Computed values

N12 predicts that ScInS2 (P63/mmc, no. 194) has a ΔHf of -1.18 eV atom⁻¹.
r2SCAN+D3(BJ) predicts that Cs2GaScO4 (P2/m, no. 10) has a ΔHf of -2.22 eV atom⁻¹.